Task: estimate the hybrid DFT (HSE06) result for a nanosheet of orthorhombic TlCrO$_2$Cl$_2$ (Pmm2) (1 layer).
Answer: calculated electronic band gap 2.57 eV

Q: What does DFT (r2SCAN) give for TiNi2Si2 (P4/nmm)?
A: The E$_f$ is -0.65 eV per atom.

Task: estimate the rVV10 result for a neutral titanium monovacancy (V$_{Ti}$) in trigonal Hf$_2$ZrTi$_2$S$_{10}$ (P$\bar{3}$m1) (45-atom cell, from the pure elements).
Answer: formation energy E$_f$ 5.26 eV

Task: estimate the DFT (LDA) result for an indium substitutional on tungsten (In$_{W}$) in tetragonal tungsten trioxide (P4/ncc) (1 in 8) (remark: doubtful: it includes the strain energy of another functional's geometry).
Answer: substitution energy 9.73 eV